Computed values

tetragonal InIr5Mg2B2 in P4/mbm / r²SCAN / density 13.9 g/cm³
orthorhombic Rh5V in Cmmm / r²SCAN / interband ε2 (3 eV) 20 / interband ε2 (5 eV) 4.8
rhombohedral Al3CuHf2 in R-3m / r²SCAN / colour CIELAB (L*) 76 / colour CIELAB (a*) -1 / colour CIELAB (b*) -1 / colour CIELAB (C*) 2
tetragonal CuKC2 in P42/mmc / r²SCAN / energy above hull 261 meV/atom / cohesive energy 4.76 eV/atom / density 2.34 g/cm³